Crystal, Space group, System, Theory, Result
Ti2N, #162, "(10-11)-oriented surface, t_film = 12.9 Å", r²SCAN+D3(BJ), N(E) within ~0.2 eV of EF 0.804 states/eV per atom
AgRh2Hf, #123, "neutral Hf-on-Ag antisite, 32-atom supercell, elemental reference states", DFT (PBEsol), formation energy -1.82 eV
GaNi2Zr2Sb, #122, "(110)-oriented surface, t_film = 4.2 Å", DFT-LDA, electron affinity (EA) 4.00 eV
AlRu2Sc8, #8, "Zr-on-Sc substitution (5-fold site), site fraction 1/24", OFR2, N(E) within ~0.4 eV of EF 0.854 states/eV per atom